First-principles data

Within TASK on r2SCAN geometries, ZnSe:In (F-43m, [In] = 1.4×10²¹ cm⁻³, 6.25% of the Zn sublattice) (periodic array of neutral dopants, at the undoped r2SCAN lattice, no spin-orbit coupling) (remark: not checked against measurements; its carriers are neither clearly free nor bound) is found to have a theoretical average energy above E$_v$ of the dopant-induced gap band in the majority-spin channel of 2.46 eV, a theoretical lower edge of the spin-up (majority) impurity band in the bandgap relative to E$_V$ of 2.11 eV, a theoretical highest energy of the dopant-induced gap band in the majority spin channel with respect to the VBM of 2.52 eV, a fractional occupancy f of the majority-spin impurity band within the gap of 100 %, an In-projected weight of the in-gap impurity band (majority spin) of 33 % and a degree of localisation of the majority-spin in-gap impurity band on the atoms neighbouring In of 52 %.